Calculated properties

NbSSe (space group P-6m2, hexagonal), P-6m2 order with 5% unlike pairs
functional: r2SCAN meta-GGA
remark: doubtful
density of states N(E) averaged over approximately EF ± 0.4 eV: 0.675 states/eV per atom

TaPtSe4 (space group P2/m, monoclinic)
functional: r2SCAN meta-GGA
density of states N(E) averaged over approximately EF ± 0.2 eV: 0.556 states/eV per atom

Pb2ZrHfO6 (space group Pmm2, orthorhombic)
functional: DFT (PBE)
E_f: -2.5 eV atom⁻¹

CsCl-type YZn, +2% biaxial strain in the (111) plane, other dimensions held
functional: DFT-LDA
calculated band gap: 0.0 eV
observed: unstrained YZn (Pm-3m): band gap 0 eV (a metal, no gap)

Ce2RuFeSi2 (space group P-4m2, tetragonal)
functional: PET-OMat-S (machine-learned potential)
E_f: -0.7 eV atom⁻¹

zinc germanium diarsenide (space group P-4m2, tetragonal)
functional: DFT (PBEsol)
ΔE (vs. I-42d phase): 23.69 meV atom⁻¹

zinc-blende BP (space group F-43m), +3% biaxial strain in the (001) plane, other dimensions held
functional: MACE-MPA-0 (machine-learned potential)
lowest q = 0 optical phonon frequency ν_opt (minus sign if imaginary): 470.4 cm^-1

Zn3PSb (space group Pmm2), +1.2% biaxial strain in the (001) plane
functional: DFT (PBEsol)
density of states N(E) averaged over approximately EF ± 0.2 eV: 0.179 states/eV per atom
direction-averaged in-plane stress σip (positive for tension): 1.133 GPa

VPtSi (space group F-43m), at 16 GPa
functional: DFT-LDA
density of states N(E) averaged over approximately EF ± 0.2 eV: 0.817 states/eV per atom
average band velocity magnitude at EF: 1.971 10⁵ m/s
near-EF spin polarization: 58.32 %
largest local spin magnetic moment μ_spin: 0.824 Bohr magnetons

CdHgTe2 (space group P3m1, trigonal)
functional: SevenNet-l3i5 (machine-learned potential)
E_f: -0.3 eV atom⁻¹

LiOsO3 (space group R-3c)
functional: DFT (PBE)
E_f: -1.3 eV atom⁻¹

Ga4PAs3 (space group R3m, rhombohedral), -4.5% uniaxial strain along [0001], other dimensions held
functional: DFT (PBE)
conduction-band effective mass: 0.13 m_0
observed: GaP0.25As0.75 (alloy, F-43m): electron mass 0.15 m_e (5.7e+18 carriers per cm³, 300 K, n-type, reflectivity and Faraday rotation)

W3ReS8 (space group P-6m2, hexagonal), at 0.5 GPa
functional: DFT (PBEsol)
net magnetization: 0.0 μB per atom

germanium (space group Ia-3, cubic), +3% biaxial strain in the (110) plane
functional: Tersoff (force field)
E_strain: 15.01 meV atom⁻¹
direction-averaged in-plane stress σip (positive for tension): 3.722 GPa

Ga3B2As4Sb (space group R3m, rhombohedral), +1% biaxial strain in the (0001) plane
functional: PET-OMAD-S (machine-learned potential)
E_strain: 1.641 meV atom⁻¹
direction-averaged in-plane stress σip (positive for tension): 1.339 GPa

YSc2InN4 (space group I4/mmm, tetragonal), -1.5% uniaxial strain along [110]
functional: DFT (PBE)
lowest q = 0 optical phonon frequency ν_opt (minus sign if imaginary): 44.00 cm^-1

Mg4Zn3O7 (space group R3m, rhombohedral), at 2 GPa
functional: PBEsol+D3
harmonic average of the effective mass of holes over crystal directions: 1.225 m_0

CdZn3O4 (space group P3m1, trigonal), +4.5% uniaxial strain along [0001]
functional: DFT-LDA
E_strain: 11.63 meV atom⁻¹
uniaxial stress σ (positive in tension): 7.181 GPa

Nb4AsP3 (space group C2, monoclinic), +4.5% shear strain between [001] and [010]
functional: MS2
remark: doubtful
density of states N(E) averaged over approximately EF ± 0.2 eV: 0.096 states/eV per atom

Y2ScInN4 (space group P2/m, monoclinic), -2.4% biaxial strain in the (001) plane
functional: DFT-LDA
average volume per atom: 12 A^3/atom

rutile NbO2 (space group P42/mnm)
functional: DFT (PBEsol)
ρ_calc: 5.941 g/cm³
average nearest-neighbor distance ⟨dNN⟩: 2.011 Å
a-axis length: 4.918 Å
c: 2.887 Å
shortest Nb–X distance (X any atom): 2.011 Å
observed: density 5.9 g/cm³ (rutile type), a = 4.82, c = 2.98 Å (C4 (rutile type))

Al4P3As (space group Cm, monoclinic)
functional: DFT (PBEsol)
average volume per atom: 21 A^3/atom

TaNbCN (space group P4/mmm, tetragonal), +1.5% uniaxial strain along [001]
functional: SCAN
density of states N(E) averaged over approximately EF ± 0.2 eV: 0.385 states/eV per atom
average band velocity magnitude at EF: 8.480 10⁵ m/s
E_strain: 4.534 meV atom⁻¹
uniaxial stress σ (positive in tension): 8.630 GPa

Sn2CdO3 (space group Cmme), on the lattice of Sn2ZnO3
functional: rev-vdW-DF2
average nearest-neighbor distance ⟨dNN⟩: 2.196 Å
average Cd-site bond length (4 nearest neighbors): 2.259 Å